First-principles data

- bare Ag(111), ordered monolayer of the thiol C4H10S (R-SH → RS* + ½ H2, R = butyl), 3.97 molecules per nm², 2 per cell: rev-vdW-DF2 (remark: this kind of calculation missed its lab check; without the metal adatoms that real thiolates bind; such tilts were far too large) average chain tilt angle with respect to the surface normal 44.5 °
- bare anatase TiO2(101), ordered monolayer of the alcohol C12H26O (R-OH → RO* + H*, R = dodecyl, H* on a surface anion), 3.45 molecules per nm², 2 per cell: rev-vdW-DF2 (remark: this kind of calculation missed its lab check; such tilts were far too large; protons moved, so the layer isn't quite the equation's product) average chain tilt angle with respect to the surface normal 51.5 °
- clean Cu2O(111) surface, ordered monolayer of the carboxylic acid C19H38O2 (R-COOH → RCOO* + H*, R = octadecyl, H* on a surface anion), 4.84 molecules per nm², 3 per cell: rev-vdW-DF2 (remark: this kind of calculation missed its lab check; such tilts were far too large; a non-stoichiometric surface may be more stable; not every molecule is bonded to the surface; protons moved, so the layer isn't quite the equation's product; includes a rearrangement of the surface) average chain tilt angle with respect to the surface normal 35.7 °
- clean AlN(10-10) surface, ordered monolayer of the thiol C8H18S (R-SH → RS* + H*, R = octyl, H* on a surface anion), 2.59 molecules per nm², 2 per cell: rev-vdW-DF2 (remark: this kind of calculation missed its lab check; such tilts were far too large) average chain tilt angle with respect to the surface normal 63 °